Simulation summary

Compound	Symmetry	Case	Functional	Remark	Result
pyrite-type SnO2	Pa-3	Zn substituting for Sn, 1 in 16	LDA	doubtful: it includes the strain energy of another functional's geometry	substitutional energy 4.4 eV
PtZr2Ge2	P4/mbm	neutral Pt-on-Ge antisite (Pt_Ge), 30-atom cell, chemical potentials of the pure elements	vdW-DF-cx	doubtful: it includes the strain energy of another functional's geometry	defect formation enthalpy ΔHf -0.3 eV
Mo7W5	C2/m	W-site Nb (Nb_W) (next to 6 Mo and 2 W), on 1 of 15 sublattice sites	r²SCAN	-	substitutional energy -0.4 eV
NbTiBa2O6	Fm-3m	-	HSEsol	-	DOS near EF (about ±0.4 eV) 0.195 states/eV per atom
Y2H2ClI3	P3m1	Cl-site Br (Br_Cl), on 1 of 4 sublattice sites	HSE03	-	calculated max. energy gap near EF 3.695 eV; calculated highest occupied to lowest unoccupied eigenvalue gap 3.695 eV
IrRuMoO6	P3m1	-	r²SCAN	-	DOS near EF (about ±0.2 eV) 0.252 states/eV per atom; spin polarisation near the Fermi level 8.94 %; largest local magnetic moment (spin contribution) 1.369 μB
MoSSe	Pmma	sheet, 2 layers	HLE17	-	E_vac − E_CBM 5.5 eV
Sn2AlZr5	C2/c	neutral Zr-on-Sn antisite (Zr_Sn), 32-atom cell, chemical potentials of the pure elements	SG4	doubtful: it includes the strain energy of another functional's geometry	defect formation enthalpy ΔHf 2.4 eV
Al4MoNb3	I4mm	-	r²SCAN	-	DOS near EF (about ±0.4 eV) 0.650 states/eV per atom; arithmetic mean of the Voigt and Reuss shear moduli 65.90 GPa; E_VRH 171.7 GPa; ΔH_mix relative to MoAl (P4/nmm) and NbAl (P4/nmm) 6.948 meV atom⁻¹; Poisson's ratio (Voigt–Reuss–Hill average) 0.303; vL (polycrystal) 6.241 km/s
ordered Sn0.3125Ge0.3125Si0.375	P3m1	Ge-site In (In_Ge) (site 5 of 5), on 1 of 15 sublattice sites	HSE	-	substitutional energy 0.3 eV
AgNa4I5	R-3m	(11-20) facet, 4.5 Å thick film	LDA	-	E_vac − E_CBM 2.4 eV
Pd4NiCoFe4Mn2	Pmm2	-	r²SCAN	doubtful: it relaxed to a cell whose proportions differ from the given one's by over 8%	DOS near EF (about ±0.4 eV) 0.684 states/eV per atom; spin polarisation near the Fermi level -61.29 %; largest local magnetic moment (spin contribution) 3.994 μB